{"compound": "a-InGaZnO4 (low density, 5.24 g/cc)", "system": "O atom (bonded to 2 In and 1 Ga at 1.82 to 2.14 Å), quenched, defect-free, sample ID 3", "method": "HSE06 on r2SCAN geometries", "remark": "such values missed their lab check; a learned potential made the glass", "quadrupole coupling C_Q of ¹⁷O [MHz]": 5.13}